First-principles data

Within r2SCAN+U, Ca4 Co1 Ni3 O24 Si8 (P2) is found to have a K0 of 124 GPa.
In2 Ti9 Zn1 (P4/mmm) was studied in r2SCAN meta-GGA, where its plasma energy ħω_p equals 2.62 eV, its root-mean-square Fermi velocity equals 2.76 ×10⁵ m/s, its ρλ equals 22.0 ×10⁻¹⁶ Ω m², its minimum unscreened plasma frequency equals 2.36 eV, its maximum plasma energy ħω_p equals 2.75 eV and its product of resistivity and electron mean free path along the most favourable axis equals 20.1 ×10⁻¹⁶ Ω m².